Computed values

At the WC level, a (11-20)-oriented ordered Hg0.5Mg0.5Te surface (#160) (9.2 Å film) shows an EA of 3.9 eV.
At the MS1 level, a (1 0 0)-oriented MgSnN2 surface (#33) (14.8 Å film) shows an EA of 4.2 eV.